Q: What does PBEsol give for TaV2Ni6Zn3 (space group Cmmm)?
A: The heat of formation is -0.3 eV/atom.